DFT results

- tetragonal InBN2 [P-4m2], uniaxial strain ∥ [110]: +1%: DFT-PBE E_strained − E_unstrained 0.619 meV/atom, tension-positive uniaxial stress 2.066 GPa
- tetragonal neodymium copper oxide [I4/mmm], uniaxial strain ∥ [001]: -1.5%: MACE-MPA-0 (machine-learned potential) E_strained − E_unstrained 1.902 meV/atom, tension-positive uniaxial stress -2.934 GPa
- trigonal In3GaSe2S2 [P3m1], biaxial ε_∥ = +1.5%, (0001) plane: DFT (LDA) E_strained − E_unstrained 3.038 meV/atom, mean in-plane normal stress in the tension-positive convention 1.256 GPa
- monoclinic TiNbN2 [C2/m], uniaxial strain ∥ [100]: +1.6%: PET-OMAD-S (machine-learned potential) E_strained − E_unstrained 2.261 meV/atom, tension-positive uniaxial stress 4.565 GPa
- AgMg2GaSe4 [Pmn21], +3.6% biaxial strain in the (010) plane, other dimensions held: r²SCAN+D4 E_strained − E_unstrained 23.67 meV/atom, mean in-plane normal stress in the tension-positive convention 3.875 GPa
- zinc-blende CdTe [F-43m], +1% uniaxial strain along [111]: r²SCAN+D3(BJ) E_strained − E_unstrained 0.496 meV/atom, tension-positive uniaxial stress 0.533 GPa
- orthorhombic Pb4Zr2Sb2O13 [Imm2], uniaxial strain ∥ [100]: -2.4%: PET-OMat-S (machine-learned potential) E_strained − E_unstrained 4.902 meV/atom, tension-positive uniaxial stress -4.468 GPa
- rhombohedral Na2TiWO6 [R3], uniaxial strain ∥ [11-20]: -1%: DFT-PBE E_strained − E_unstrained 0.520 meV/atom, tension-positive uniaxial stress -1.413 GPa
- NiCu3 [R-3m], +0.5% biaxial strain in the (0001) plane: MEAM (force field) E_strained − E_unstrained 0.545 meV/atom, mean in-plane normal stress in the tension-positive convention 1.488 GPa
- trigonal Ti10CuSn6 [P-31m], strained +3% in shear between [1-100] and [11-20]: PET-OMAD-S (machine-learned potential) E_strained − E_unstrained 2.823 meV/atom, shearing stress 1.687 GPa
- B1 aluminium nitride, biaxial ε_∥ = -3%, (110) plane: MEAM (force field) E_strained − E_unstrained 36.38 meV/atom, mean in-plane normal stress in the tension-positive convention -24.58 GPa
- orthorhombic LiCuS2 [Pnnm], biaxial ε_∥ = -3%, (010) plane: PET-OMAD-S+D3(BJ) (machine-learned potential) E_strained − E_unstrained 10.11 meV/atom, mean in-plane normal stress in the tension-positive convention -3.755 GPa
- MnFeAlSb [P21], +3% uniaxial strain along [001]: SevenNet-0 (machine-learned potential) E_strained − E_unstrained 3.818 meV/atom, tension-positive uniaxial stress 2.942 GPa
- AlGa2SbAs2 [P3m1], +3% biaxial strain in the (10-10) plane, other dimensions held: hybrid DFT (HSE06) (remark: doubtful: it includes the strain energy of another functional's geometry) E_strained − E_unstrained 22.09 meV/atom
- trigonal ordered AlP0.5As0.5 [P3m1], -2.4% axial strain along [0001] at fixed cross-section: GFN1-xTB (tight binding) E_strained − E_unstrained 5.481 meV/atom, tension-positive uniaxial stress -3.470 GPa
- tetragonal lanthanum aluminium oxide [I4/mcm], strained +1.5% in shear between [110] and [001]: MACE-MPA-0 (machine-learned potential) E_strained − E_unstrained -0.246 meV/atom, shearing stress 1.481 GPa
- Zr2Nb2MoC5 [R-3m], +3% biaxial strain in the (11-20) plane, other dimensions held: MACE-MPA-0 (machine-learned potential) E_strained − E_unstrained 43.15 meV/atom, mean in-plane normal stress in the tension-positive convention 18.07 GPa
- hexagonal silicon(IV) oxide [P6_322], (11-20)-plane biaxial strain: +1.5%, cell clamped out of plane: Tersoff (force field) E_strained − E_unstrained 4.621 meV/atom, mean in-plane normal stress in the tension-positive convention 2.961 GPa
- tetragonal ordered In0.4Ga0.6As [I-4m2], uniaxial strain ∥ [110]: +0.75%: DFT-PBEsol E_strained − E_unstrained 0.259 meV/atom, tension-positive uniaxial stress 0.460 GPa
- HfSnSeS3, 2D sheet, -1% uniaxial strain along the shortest lattice vector: DFT-PBEsol E_strained − E_unstrained 0.950 meV/atom, in-plane uniaxial stress (+ tensile, − compressive) -0.751 N/m
- trigonal NbMoCN [P3m1], biaxial ε_∥ = +2.4%, (0001) plane: PET-MAD-S 1.6 (machine-learned potential) E_strained − E_unstrained 19.65 meV/atom, mean in-plane normal stress in the tension-positive convention 12.00 GPa
- tetragonal ordered In0.5Al0.5P [P-4m2], uniaxial strain ∥ [001]: -1%: SevenNet-0 (machine-learned potential) E_strained − E_unstrained 0.473 meV/atom, tension-positive uniaxial stress -0.643 GPa
- tetragonal ordered Ga0.5Al0.5P [P-4m2], +1.6% axial strain along [100] at fixed cross-section: SevenNet-0 (machine-learned potential) E_strained − E_unstrained 2.024 meV/atom, tension-positive uniaxial stress 1.941 GPa
- ZnCd2Hg3S3Te3 [Cm], +0.5% biaxial strain in the (001) plane: DFT (LDA) E_strained − E_unstrained 0.414 meV/atom, mean in-plane normal stress in the tension-positive convention 0.471 GPa